When zirconium atom replacing tungsten next to a missing sulfur atom in a free-standing 2H-WS₂ monolayer is calculated with DFT-HSE06 (remark: a lower bound, as the guest's own compounds aren't counted; not checked against measurements), the formation energy E_f of the neutral defect in the W-rich limit, relative to hcp Zr is 1.02 eV and the formation energy E_f of the neutral defect in the S-rich limit, relative to hcp Zr is -0.35 eV.
We ran DFT-HSE06 on B interstitial inside the layer of free-standing monolayer 2H-MoSe₂ (remark: not checked against measurements) and found that its formation enthalpy of the neutral defect relative to α-B is 2.66 eV.